formula  space group  system  functional  remark  surface energy [J/m2]
Nb-Mo-Al compound NbMoAl6  C2/m  (010) slab, 7.7 Å film  HSE  doubtful: it includes the strain energy of another functional's geometry  1.99
HgCuSI(010) surface  Pna2_1  4.2 Å film  PET-OMat-S (machine-learned potential)  -  0.14
scandium gallium nitride ScGaN2  Cm  (010) slab, 6.7 Å film  r²SCAN  -  1.48
Al2In3PAs4(100) surface  Imm2  8.3 Å film  LDA  doubtful: it includes the strain energy of another functional's geometry  0.75
Ta-V-Fe compound Ta2VFe  Fm-3m  (110) slab, 4.3 Å film  HSE  doubtful: it includes the strain energy of another functional's geometry  2.75
cesium potassium rhodium fluoride Cs2KRhF6  Fm-3m  (110) slab, 9.6 Å film  HSE  -  0.36
Zr5NbC5  C2/m  (100) surface, 4.9 Å film  HSE  doubtful: it includes the strain energy of another functional's geometry  3.92
Ti-Nb-Pd-Zn compound TiNbPdZn  P4mm  (110) slab, 4.0 Å film  GGA-PBEsol  -  1.92
barium rhodium boride BaRh2B2  I4/mmm  (101) slab, 11.0 Å film  MACE-MPA-0 (machine-learned potential)  -  1.22
Ag3BrI2(010) surface  Imm2  13.5 Å film  GGA-PBEsol  -  0.09
Ta-Fe compound TaFe  Pm-3m  (110) slab, 10.7 Å film  r²SCAN  doubtful: it includes the strain energy of another functional's geometry  2.78
CuScSrSSe2(110) surface  Cmcm  11.2 Å film  MS-B86bl  doubtful: it includes the strain energy of another functional's geometry  0.51